{"formula": "SnSiO4", "sg": "No. 149", "case": "-1.5% biaxial strain in the (0001) plane", "xc": "CHGNet 0.3.0 (machine-learned potential)", "mean atomic volume [Å^3/atom]": 19.5}